HfCrN$_{2}$ (hafnium chromium nitride) in P$\bar{6}$m2, No. 187 by r2SCAN meta-GGA (remark: doubtful) -> density of states within about 0.2 eV of the Fermi level 0.369 states/eV per atom
TaWS$_{4}$ (tantalum tungsten sulfide) in P$\bar{6}$m2, No. 187 by PET-MAD-S 1.6 (machine-learned potential) (remark: doubtful: it includes the strain energy of another functional's geometry) -> formation energy -1.07 eV/atom